When the gas-phase dissociative ionization e⁻ + H2CN → HCN + H⁺ + 2 e⁻ (parent molecule: methaniminyl radical) is calculated with ωB97M-V//ωB97X-D3(BJ) (remark: not checked against measurements), the thermochemical threshold energy at 0 K is 14.60 eV.